Simulation summary

Compound, Space group, System, Theory, Remark, Result
Fe1 Mn4 Ti5, #123, -, r²SCAN, doubtful, cell parameter a 3.009 angstrom; c 15.02 angstrom; density 6.291 g/cm³; ⟨dNN⟩ 2.598 angstrom; shortest interatomic distance d_min 2.582 angstrom
(1 1 0)-oriented B2 C1 S1 surface, #122, 5.8 Å film, MACE-MPA-0+D3(BJ) (machine-learned potential), -, specific surface energy 1.15 J m⁻²
Fe2Mo, P63/mmc, "(10-10) surface, 4.0 Å film", PBEsol, -, work function Φ 4.50 eV
K1 Na3 Nb4 O12, #229, -, mBJ, -, calculated band gap Eg 2.56 eV